DFT results

the reaction (CH3)3CNH2* → (CH3)3CNH* + H* on Mo(110) precovered with 1.7 C6H6 per nm², 1.75 nm² cell by rev-vdW-DF2 → r(N···H) of the scissile bond in the transition structure 1.35 angstrom, magnitude of the imaginary frequency at the transition state in the rigid-slab approximation 1340 cm^-1, Q<sub>ads</sub>^TS (Bader, net) -0.39 e, ZPE correction to the forward barrier -0.20 eV
CHCNH<sub>2</sub>* → CHCNH* + H* step on the (101) face of Al/Cu-terminated θ-CuAl<sub>2</sub> by rev-vdW-DF2 (remark: the surface itself rearranges) → r(N···H) of the scissile bond in the transition structure 1.56 angstrom, magnitude of the imaginary frequency at the transition state in the rigid-slab approximation 1151 cm^-1, Q<sub>ads</sub>^TS (Bader, net) -1.96 e, ZPE correction to the forward barrier -0.22 eV